[DFT (r2SCAN)] yttrium rhodium telluride (YRhTe) [F-43m]: Rh–Te nearest-neighbor distance = 2.82 Å, Y–Rh nearest-neighbor distance = 2.82 Å
[r2SCAN + spin-orbit coupling] N-Nb2O5 [C2/m], hole transport (remark: The holes are so heavy that they may hop rather than move in bands, which the calculation assumes): S at carrier concentration 1e+18 cm⁻³ and T = 600 K = 763 uV/K, S at carrier concentration 1e+19 cm⁻³ and T = 600 K = 565 uV/K, S at carrier concentration 1e+20 cm⁻³ and T = 600 K = 366 uV/K, S at carrier concentration 1e+21 cm⁻³ and T = 600 K = 160 uV/K
[HSE06 + spin-orbit coupling] benitoite-type KMgP3O9, n-type carriers: S at carrier concentration 1e+18 cm⁻³ and T = 900 K = -553 uV/K, S at carrier concentration 1e+19 cm⁻³ and T = 900 K = -356 uV/K, S at carrier concentration 1e+20 cm⁻³ and T = 900 K = -173 uV/K
[DFT (r2SCAN)] strontium gallium fluoride (Sr5Ga2F16) [Ccce]: phonon free energy Fph(50 K) = 45 meV atom⁻¹, phonon free energy Fph(100 K) = 43 meV atom⁻¹, phonon free energy Fph(200 K) = 29 meV atom⁻¹, phonon free energy Fph(298 K) = 5 meV atom⁻¹, phonon free energy Fph(600 K) = -107 meV atom⁻¹, phonon free energy Fph(1000 K) = -314 meV atom⁻¹
[r2SCAN + spin-orbit coupling] magnesium platinum gold oxide (MgPtAu2O4) [P2/m] (remark: The undoped crystal's own electrons and holes change the coefficient by 10 μV/K or more up to 10¹⁹ per cm³ at 300 K, up to 10¹⁹ at 600 K and up to 10²⁰ at 900 K, and the second set's often at heavier doping and lower temperature too. Those values hang on the gap, and on giving electrons and holes the same relaxation time. r2SCAN usually makes a gap too narrow. HSE06 gives these bands a gap of 0.75 eV): Seebeck coefficient S (undoped, DOS scattering, 300 K) = 199 uV/K, Seebeck coefficient S (undoped, DOS scattering, 600 K) = 129 uV/K, Seebeck coefficient S (undoped, DOS scattering, 900 K) = 95 uV/K
[PBEsol on HSE06 bands + spin-orbit coupling] 1T-ZrS2 [P-3m1], holes: 300 K charge-carrier drift mobility parallel to the a-axis = 11 cm2/V·s, c-axis drift mobility (300 K) = 57 cm2/V·s
[r2SCAN+U] Rh2O3(II)-type Fe2O3, evaluated at temperature T = 600 K: κph = 4.5 W/m-K, isotopically pure lattice thermal conductivity = 4.5 W/m-K, κph with boundary scattering for 100 nm grains = 3.7 W/m-K, thermal diffusivity due to phonons = 1.1 mm²/s, CV per unit volume = 3.91 MJ/(m³ K), heat-capacity-weighted mean anharmonic linewidth relative to frequency (%) = 5.2
[r2SCAN+rVV10] indium aluminum telluride (InAlTe2) [I4/mcm] (remark: has imaginary modes): frequency of the most unstable phonon mode = -33 1/cm